First-principles data

AuAsO3 (No. 12) by r2SCAN + spin-orbit coupling (remark: The undoped crystal's own electrons and holes change the coefficient by 10 μV/K or more up to 10²⁰ per cm³ at 300 K, up to 10²⁰ at 600 K and up to 10²¹ at 900 K, and the second set's often at heavier doping and lower temperature too. Those values, of which some even have their sign reversed, hang on the overlap, and on giving electrons and holes the same relaxation time. r2SCAN can close a real gap. HSE06 gives these bands a gap of 0.30 eV) → undoped conductivity over relaxation time (third, 300 K) 1.9 ×10¹⁸ per Ω m s, undoped conductivity over relaxation time (third, 600 K) 4.9 ×10¹⁸ per Ω m s, undoped conductivity over relaxation time (third, 900 K) 8.3 ×10¹⁸ per Ω m s
chromium(III) tantalate (No. 109) by r2SCAN+U → rms displacement at 298 K (Cr, c) 0.051 Å, rms displacement at 298 K (Cr, perpendicular to c) 0.056 Å, rms displacement at 298 K (Ta, c) 0.051 Å, rms displacement at 298 K (Ta, perpendicular to c) 0.058 Å, rms displacement at 298 K (O, c) 0.064 Å, rms displacement at 298 K (O, perpendicular to c) 0.072 Å
Eu2Cu6P5 (No. 139) by r2SCAN → mean phonon frequency (Eu) 105 cm-1, mean phonon frequency (Cu) 120 cm-1, mean phonon frequency (P) 267 cm-1
MgInSb (Pnma) by r2SCAN+rVV10 → rms displacement at 298 K (Sb, a) 0.132 Å, rms displacement at 298 K (Sb, b) 0.127 Å, rms displacement at 298 K (Sb, c) 0.123 Å
CuGePS (No. 160), CB electrons by HSE06 + spin-orbit coupling → highest power factor over relaxation time (with a coefficient of at least 100 microvolt per K, 600 K) 37 ×10¹⁰ W/(m K² s)
Gd3(BO3)2F3 (No. 15) by r2SCAN → rms displacement along one axis at 0 K (Gd) 0.031 Å, rms displacement along one axis at 0 K (B) 0.051 Å, rms displacement along one axis at 0 K (O) 0.054 Å, rms displacement along one axis at 0 K (F) 0.064 Å
CaBiO3 (No. 146) by r2SCAN → elastic constant (C15) -2.9 GPa
LaScO2S (P4mm) by r2SCAN → largest longitudinal e 0.77 C/m², largest longitudinal d 9.2 pC/N, largest shear d 9.9 pC/N, size of hydrostatic d 5.1 pC/N, largest longitudinal g 91.9 mV m/N, largest thickness coupling k2 5.2 %
Cu2MgSiTe3S (No. 8) by r2SCAN+rVV10 → rms displacement at 298 K (Si, a) 0.101 Å, rms displacement at 298 K (Si, b) 0.099 Å, rms displacement at 298 K (Si, c) 0.097 Å, rms displacement at 298 K (Te, a) 0.107 Å, rms displacement at 298 K (Te, b) 0.104 Å, rms displacement at 298 K (Te, c) 0.109 Å
TiS (P63/mmc) by r2SCAN → phonon energy below which half of the resistivity at 77 K lies 18 meV
Pt2TeSe3 (No. 12) by r2SCAN and r2SCAN+rVV10 → electronic permittivity 15.8, ionic permittivity 0.80, refractive index 3.98, birefringence 1.166, reflectance below the gap 0.358, electronic polarisability 28.9 Å³ per formula unit
LiBaZr2F11 (I4/m), at 300 K by r2SCAN → median free path (heat carriers) 19 nm, median speed (heat carriers) 2.6 km/s, median lifetime (heat carriers) 5.9 ps
layered antiperovskite Li7O2Br3, CB electrons by r2SCAN + spin-orbit coupling → highest power factor over relaxation time (300 K) 10 ×10¹⁰ W/(m K² s), highest power factor over relaxation time (600 K) 30 ×10¹⁰ W/(m K² s), highest power factor over relaxation time (900 K) 51 ×10¹⁰ W/(m K² s)
AlTaS4 (No. 10), CB electrons by r2SCAN + spin-orbit coupling (remark: The undoped crystal's own electrons and holes change the coefficient by 10 μV/K or more up to 10¹⁸ per cm³ at 300 K, up to 10¹⁹ at 600 K and up to 10²⁰ at 900 K, and the second set's often at heavier doping and lower temperature too. Those values hang on the gap, and on giving electrons and holes the same relaxation time. r2SCAN usually makes a gap too narrow. HSE06 gives these bands a gap of 0.55 eV) → Seebeck coefficient at 600 K (doping 1e+18 per cm³) -130 μV/K, Seebeck coefficient at 600 K (doping 1e+19 per cm³) -204 μV/K, Seebeck coefficient at 600 K (doping 1e+20 per cm³) -184 μV/K, Seebeck coefficient at 600 K (doping 1e+21 per cm³) -51 μV/K
BaSrSiO4 (No. 19) by r2SCAN (remark: signs depend on the cell's orientation) → second-harmonic coefficient (d14) -0.26 pm/V
Gd4Zr3O12 (No. 2), T = 600 K by r2SCAN → lattice thermal conductivity within one 100 nm grain (a) 1.6 W/(m K), lattice thermal conductivity within one 100 nm grain (b) 1.6 W/(m K), lattice thermal conductivity within one 100 nm grain (c) 1.5 W/(m K)
double perovskite strontium magnesium molybdenum oxide (No. 87) by r2SCAN → formation energy -2.90 eV per atom
Ag2PbO2 (C2/c) by r2SCAN + spin-orbit coupling → undoped Seebeck coefficient with scattering by density of states (900 K) -802 μV/K
Sr5SeS4 (C2/m), holes by HSE06 + spin-orbit coupling → Seebeck coefficient at 900 K (doping 1e+18 per cm³) 687 μV/K, Seebeck coefficient at 900 K (doping 1e+19 per cm³) 489 μV/K, Seebeck coefficient at 900 K (doping 1e+20 per cm³) 296 μV/K, Seebeck coefficient at 900 K (doping 1e+21 per cm³) 131 μV/K
AgMn2GeTe4 (No. 121), T = 300 K by r2SCAN+rVV10 → frequency below which heat is carried in 100 nm grains (50%) 35 cm-1, frequency below which heat is carried in 100 nm grains (90%) 91 cm-1
Ruddlesden–Popper Ba3Zr2O7, T = 300 K by r2SCAN → median free path (heat carriers) 4.3 nm, median speed (heat carriers) 3.0 km/s, median lifetime (heat carriers) 2.3 ps
CaZrO3 (R-3), at 300 K by r2SCAN → frequency below which heat is carried (50%) 69 cm-1, frequency below which heat is carried (90%) 210 cm-1
BaSi(PO4)2 (No. 12) by r2SCAN → mean phonon frequency (Ba) 96 cm-1, mean phonon frequency (Si) 505 cm-1, mean phonon frequency (P) 665 cm-1, mean phonon frequency (O) 549 cm-1
TaNiGa (No. 216) by HSE06 → electronic permittivity 25.1, refractive index 5.01, birefringence 0.000, reflectance below the gap 0.445, electronic polarisability 9.82 Å³ per formula unit